When an adlayer of dmbd on Al-terminated RuAl(100) (1.07 nm² cell, dmbd: 2,3-dimethylbutadiene) is calculated with rev-vdW-DF2 (remark: not checked against measurements; a forced packing, past saturation), the ΔE_ads per adsorbate (mean, 3.7 nm^-2, negative = exothermic) is -0.95 eV and the ΔE_ads per adsorbate (mean, 4.7 nm^-2, negative = exothermic) is -0.48 eV.

We ran HSE06 on r2SCAN geometries on an O atom (bonded to 2 In, 1 Ga and 1 Zn; 3.76 Å from the defect) at interstitial H (charge -1; as a hydroxyl; nearest metals Zn at 2.4 Å, In at 2.7 Å, In at 2.8 Å, Ga at 2.8 Å and Ga at 3.0 Å) in amorphous In-Ga-Zn oxide (In:Ga:Zn = 1:3:2) (remark: such values missed their lab check; a learned potential made the glass; it may ionize in a larger cell; metals trap two of the electrons, and in HSE06 such forms are almost never as stable as charge +1; the sign means little, as η is near 1) and found that its ¹⁷O NMR quadrupolar coupling parameter C_Q is -3.10 MHz.